r²SCAN+rVV10 gives Cu2SbTe3 in No. 9 an electronic density of states near the Fermi level (within about 0.4 eV) of 0.476 states/eV per atom. GAM predicts that indium on the aluminum site (InAl) (8-fold site) in Al3Rh2Ru in No. 123 (1 out of 12) has an electronic density of states near the Fermi level (within about 0.4 eV) of 0.348 states/eV per atom. HSEsol gives neutral antisite tin on the gold sublattice (SnAu) in Sn3Cu4Au in No. 25 (32-atom host supercell) an electronic density of states near the Fermi level (within about 0.4 eV) of 0.290 states/eV per atom. HSE06 gives a neutral Ca vacancy (14-fold site) in Ca5InGa2 in Fmmm (32-atom cell) an electronic density of states near the Fermi level (within about 0.4 eV) of 0.515 states/eV per atom. BEEF-vdW predicts that SnAu3Sb2 in No. 139 has an electronic density of states near the Fermi level (within about 0.4 eV) of 0.438 states/eV per atom. r²SCAN gives O substituting for C in Ti2GaC MAX phase in P63/mmc (1 in 8) an electronic density of states near the Fermi level (within about 0.4 eV) of 0.361 states/eV per atom. HSE06 predicts that PrZn3P3 in P63/mmc (remark: doubtful: the cells may be in different spin or electronic states, so their differences needn't come from the stated change) has an electronic density of states near the Fermi level (within about 0.4 eV) of 0.347 states/eV per atom, a spin polarization ratio near the Fermi energy of 85.58 % and a maximum site-projected spin moment of 2.056 μ_B. HSE06 predicts that radium on the lanthanum site (RaLa) in rhombohedral CuLaO3 (dopant: Ra, 25%) has an electronic density of states near the Fermi level (within about 0.4 eV) of 0.185 states/eV per atom. r²SCAN+D3(BJ)-ATM predicts that a neutral N vacancy (next to 5 Ti and 1 V) in ZrTi4VN6 in P1 (36-atom cell) has an electronic density of states near the Fermi level (within about 0.4 eV) of 0.436 states/eV per atom. r²SCAN gives lutetium on the yttrium site (LuY) in PdIrY2C in No. 123 (1 out of 12) an electronic density of states near the Fermi level (within about 0.4 eV) of 0.386 states/eV per atom. vdW-DF2 predicts that Al8Ni2Pt3AgIr2 in No. 38 has an electronic density of states near the Fermi level (within about 0.4 eV) of 0.334 states/eV per atom. optB86b-vdW predicts that AlIrSrBa in No. 8 has an electronic density of states near the Fermi level (within about 0.4 eV) of 0.829 states/eV per atom. PBEsol gives Cr5MgSe8 in No. 119 an electronic density of states near the Fermi level (within about 0.4 eV) of 0.306 states/eV per atom, a spin polarization ratio near the Fermi energy of 98.02 % and a maximum site-projected spin moment of 3.478 μ_B. r²SCAN+SOC gives aluminum on the silicon site (AlSi) (site 1 of 4) in Si2CGe in No. 26 (1 out of 16) an electronic density of states near the Fermi level (within about 0.4 eV) of 0.098 states/eV per atom. PBEsol predicts that neutral antisite zinc on the gallium sublattice (ZnGa) in Ga4ZnMg3 in No. 2 (32-atom host supercell) has an electronic density of states near the Fermi level (within about 0.4 eV) of 0.366 states/eV per atom. r²SCAN gives O substituting for B in Fe5Al3B2 in P4/mbm (12.5% O) (remark: doubtful) an electronic density of states near the Fermi level (within about 0.4 eV) of 0.576 states/eV per atom, a spin polarization ratio near the Fermi energy of -18.77 %, a total spin magnetic moment of the cell of 21.32 μ_B and a maximum site-projected spin moment of 2.524 μ_B. r²SCAN+D3(BJ) predicts that Hg substituting for Zn in BaZnIn3 in I4mm (1 in 5) has an electronic density of states near the Fermi level (within about 0.4 eV) of 0.341 states/eV per atom. r²SCAN gives a neutral germanium monovacancy (VGe) (next to 4 Si) in Ge3Si7C2 in No. 156 (48-atom host supercell) an electronic density of states near the Fermi level (within about 0.4 eV) of 0.150 states/eV per atom. PBEsol predicts that a neutral selenium monovacancy (VSe) in SnLaSe in No. 139 (30-atom host supercell) has an electronic density of states near the Fermi level (within about 0.4 eV) of 0.521 states/eV per atom. r²SCAN predicts that Ni3Mg2B in No. 166 has an electronic density of states near the Fermi level (within about 0.4 eV) of 0.445 states/eV per atom. PBEsol gives antimony on the tin site (SbSn) (site 1 of 3) in Sn3Ge6Si in No. 8 (1 out of 9) an electronic density of states near the Fermi level (within about 0.4 eV) of 0.194 states/eV per atom. HISS gives a neutral cobalt monovacancy (VCo) (next to 5 Ag, 2 Co and 5 Cu) in Cu3Ag2Co3 in No. 8 (24-atom host supercell) an electronic density of states near the Fermi level (within about 0.4 eV) of 0.243 states/eV per atom, a spin polarization ratio near the Fermi energy of -13.60 %, a total spin magnetic moment of the cell of 15.69 μ_B and a maximum site-projected spin moment of 1.998 μ_B. optB86b-vdW predicts that a neutral aluminum monovacancy (VAl) (site 2 of 3) in Al5NiRu5Nb in No. 119 (24-atom host supercell) has an electronic density of states near the Fermi level (within about 0.4 eV) of 0.616 states/eV per atom. r²SCAN+rVV10 predicts that silicon on the aluminum site (SiAl) in full-Heusler AlCo2Mn (1 out of 8) has an electronic density of states near the Fermi level (within about 0.4 eV) of 0.612 states/eV per atom, a spin polarization ratio near the Fermi energy of 36.65 %, a total spin magnetic moment of the cell of 33.58 μ_B and a maximum site-projected spin moment of 3.034 μ_B.